Computed values

DFT (PBEsol) gives As on the Sn site (AsSn) in antiperovskite Co3SnC (1 in 7) a spin polarisation near the Fermi level of -14.85 %, a total magnetization of the cell of 11.75 μ_B and a maximum local spin moment of 0.573 μ_B.

DFT (r2SCAN) gives Mn substituting for V (site 3 of 3) in V5S8 (space group C2/m) (1 in 10) a spin polarisation near the Fermi level of 85.28 %, a total magnetization of the cell of 20 μ_B and a maximum local spin moment of 3.460 μ_B.

hybrid DFT (HSE06) predicts that Pt4In7Fe (space group Fd-3m) (far pair) (remark: doubtful) has a spin polarisation near the Fermi level of -15.67 %.

r²SCAN+rVV10 gives Pb on the Ge site (PbGe) (site 1 of 2) in cubic Fe2AlGe (iron aluminum germanide) (space group Pm-3m) (1 in 8) a spin polarisation near the Fermi level of -61.08 %, a total magnetization of the cell of 28.81 μ_B and a maximum local spin moment of 2.078 μ_B.

DFT (r2SCAN) gives Hf5Fe4Ga (space group P4/mmm) (remark: doubtful) a spin polarisation near the Fermi level of 23.05 %, a VRH shear modulus G of 67.93 GPa, a Young's modulus E in the Hill approximation of 162.2 GPa, a C11 of 173.0 GPa, a C12 of 31.38 GPa and a C13 of 52.28 GPa.

DFT (PBEsol) predicts that the (100) facet of tetragonal EuAu2Ge2 (europium gold germanide) (space group I4/mmm) (8.8 Å film) has a spin polarisation near the Fermi level of 66.35 % and a maximum local spin moment of 6.852 μ_B.

MS-B86bl predicts that a two-dimensional crystal of orthorhombic VSe5 (vanadium selenide) (space group Cmcm) (2 layers) has a spin polarisation near the Fermi level of 40.88 % and a maximum local spin moment of 1.266 μ_B.

DFT (r2SCAN) predicts that Cd on the Al site (CdAl) in cubic TaCo2Al intermetallic (space group Fm-3m) (1 in 8) (remark: doubtful) has a spin polarisation near the Fermi level of 89.62 %.

hybrid DFT (HSE06) gives Fe on the Nb site (FeNb) in tetragonal Ta2NbO6 (tantalum niobium oxide) (space group P4_2/mnm) (1 in 4) a spin polarisation near the Fermi level of -10.17 %, a total magnetization of the cell of 3 μ_B and a maximum local spin moment of 3.643 μ_B.

DFT (r2SCAN) predicts that Mn substituting for Pd (10-fold site) in Pd5S2 (space group P-1) (1 in 20) has a spin polarisation near the Fermi level of 1.65 %, a total magnetization of the cell of 4.39 μ_B and a maximum local spin moment of 4.100 μ_B.

AM05 predicts that Ca6VO8 (space group I4/mmm) has a spin polarisation near the Fermi level of 98.04 % and a maximum local spin moment of 0.930 μ_B.

DFT (PBEsol) predicts that Zn on the Mn site (ZnMn) (4-fold site) in tetragonal Mn5NiS8 (manganese nickel sulfide) (space group I-4m2) (1 in 10) (remark: doubtful: the average over energy may be far from the value at the Fermi level itself, and can even change the other way) has a spin polarisation near the Fermi level of -44.09 %.

hybrid DFT (HSE06) predicts that the (110) surface of MnPd3Ga2 (space group P4/mmm) (4.4 Å film) (remark: doubtful) has a spin polarisation near the Fermi level of 14.01 %.

BEEF-vdW predicts that cubic Fe3Ge (iron germanide) (space group Pm-3m) (remark: doubtful) has a spin polarisation near the Fermi level of -44.14 %.

DFT (r2SCAN) gives the (100) facet of tetragonal Ni4Cu3Zn intermetallic (space group I4/mmm) (4.0 Å film) a spin polarisation near the Fermi level of -59.03 % and a maximum local spin moment of 0.583 μ_B.

r²SCAN-L gives Li on the Fe site (LiFe) in cubic Co2FeSi (cobalt iron silicide) (space group Fm-3m) (1 in 8) (remark: doubtful) a spin polarisation near the Fermi level of -29.46 %.

DFT (r2SCAN) gives P substituting for O (next to 1 Mo, 1 Ti and 1 V) in V2TiMoO8 (space group Immm) (1 in 24) (remark: doubtful: the average over energy may be far from the value at the Fermi level itself, and can even change the other way) a spin polarisation near the Fermi level of 87.76 %.

r²SCAN+D3(BJ) predicts that Ni on the Ta site (NiTa) in 1T-tantalum disulfide (1 in 9) has a spin polarisation near the Fermi level of -3.37 %.

hybrid DFT (HSE06) predicts that the (110) facet of orthorhombic Co2Ni2GeSi3 (space group Fmm2) (11.0 Å film) (remark: doubtful) has a spin polarisation near the Fermi level of 13.63 %.

DFT (PBEsol) predicts that Ga substituting for Al in Heusler NbCo2Al (space group Fm-3m) (1 in 8) (remark: doubtful: the average over energy may be far from the value at the Fermi level itself, and can even change the other way) has a spin polarisation near the Fermi level of 15.13 %.

DFT (PBEsol) predicts that Ca substituting for Gd in Mg3Gd (space group Fm-3m) (1 in 8) (remark: not the ground state) has a spin polarisation near the Fermi level of -60.67 %, a total magnetization of the cell of 49.72 μ_B and a maximum local spin moment of 7.071 μ_B.

DFT (r2SCAN) gives a neutral Ni vacancy (site 1 of 2) in Mg5CuNi2O8 (space group P4/mmm) (32-atom cell) (remark: doubtful) a spin polarisation near the Fermi level of 38.70 % and a total magnetization of the cell of 5.963 μ_B.

DFT (r2SCAN) gives the (110) facet of tetragonal MnCu3Al4 intermetallic (space group P4/mmm) (10.3 Å film) a spin polarisation near the Fermi level of -14.53 % and a maximum local spin moment of 3.827 μ_B.

hybrid DFT (HSE06) predicts that the (110) facet of cubic MnNi2Zn intermetallic (space group Fm-3m) (8.0 Å film) (remark: doubtful) has a spin polarisation near the Fermi level of -8.98 %.

DFT (PBEsol) predicts that the (010) facet of monoclinic MnCu2Zn6 intermetallic (space group C2/m) (3.8 Å film) (remark: not the ground state; doubtful) has a spin polarisation near the Fermi level of -21.97 %.

DFT (r2SCAN) gives the neutral Ag vacancy (VAg) (next to 10 Ag and 2 Cr) in tetragonal CrAg8 intermetallic (space group I4/mmm) (27-atom cell) (remark: doubtful) a spin polarisation near the Fermi level of -9.68 %.

DFT (PBEsol) gives a neutral H interstitial in FeNi7 (space group I4/mmm) (32-atom cell) (remark: doubtful: the average over energy may be far from the value at the Fermi level itself, and can even change the other way) a spin polarisation near the Fermi level of -56.77 %.

DFT (PBEsol) gives a substitutional Zn impurity (ZnFe) in hcp iron (space group P6_3/mmc) (1 in 36) (remark: doubtful: the run may have ended in a false, metastable or unconverged electronic or spin state) a spin polarisation near the Fermi level of 1.56 %, a total magnetization of the cell of 3.072 μ_B and a maximum local spin moment of 1.052 μ_B.

HISS predicts that the (100) facet of tetragonal GdTe2 (gadolinium ditelluride) (space group P4/nmm) (6.6 Å film) has a spin polarisation near the Fermi level of -14.24 % and a maximum local spin moment of 7.112 μ_B.

DFT (LDA) predicts that a two-dimensional crystal of tetragonal VTe4 (vanadium telluride) (space group P4/nbm) (1 layer) (remark: doubtful) has a spin polarisation near the Fermi level of 17.92 %.

DFT (r2SCAN) gives the (001) surface of Co2Ni (space group I41/amd) (10.3 Å film) (remark: doubtful) a spin polarisation near the Fermi level of -58.69 %.

DFT (PBEsol) gives the (110) facet of tetragonal CrIr intermetallic (space group P4/mmm) (5.6 Å film) (remark: doubtful) a spin polarisation near the Fermi level of 11.55 % and a maximum local spin moment of 2.280 μ_B.